Simulation summary

- YSc2AlN4 (No. 5), +1.5% biaxial strain parallel to (100): DFT-PBEsol (remark: doubtful: the gap is so narrow that the bands may be inverted) orientationally averaged effective hole mass (harmonic average) 0.308 m_e
- Rb2S3 (No. 36), under biaxial strain of +1% in the (100) plane, other dimensions fixed: DFT-PBE orientationally averaged effective hole mass (harmonic average) 3.526 m_e, elastic strain energy 0.519 meV/atom, avg. in-plane stress (+ = tension) 0.263 GPa
- ordered Nb2Sb0.5As0.5Bi (No. 7): rSCAN (remark: doubtful: it includes the strain energy of another functional's geometry) E_form -0.08 eV atom⁻¹
- YScN2 (No. 123): DFT-PBEsol mean atomic volume 12.8 Å3/atom
- CoAu2Cu (C2/m), +2% biaxial strain in the (100) plane, other dimensions held: RPBE net magnetic moment μ 0.47 μB/atom
- CeLi2P2 (No. 129): MACE-MPA-0 (machine-learned potential) mean atomic volume 17.1 Å3/atom
- BaNi2Ge2 (No. 139): DFT-PBE E_form -0.46 eV atom⁻¹
- InGa2N3 (No. 20): DFT-PBE (remark: doubtful: it includes the strain energy of another functional's geometry) E_form -0.18 eV atom⁻¹
- IrCu (R-3m): optB88-vdW DOS within ~0.2 eV of E_F 1.110 states/eV per atom, Fermi velocity averaged over the Fermi surface 3.820 10⁵ m/s
- HfZrO4 (P-4m2), +1% biaxial strain in the (001) plane: DFT-PBE computed energy gap 4.09 eV
- ZrSnO4 (C2), +0.5% biaxial strain in the (001) plane: MACE-MPA-0+D3(BJ) (machine-learned potential) elastic strain energy 0.082 meV/atom, avg. in-plane stress (+ = tension) 0.111 GPa
- ordered Ga0.75Al0.25N (No. 156), +1% biaxial strain parallel to (10-10): DFT-PBEsol unit-cell edge length c 10.39 Å, density 5.366 g cm⁻³, mean NN distance 1.931 Å, shortest Al–neighbor distance in the first coordination shell 1.909 Å, longest Al–neighbour distance in the first coordination sphere 1.924 Å, (10-10) out-of-plane strain -0.626 %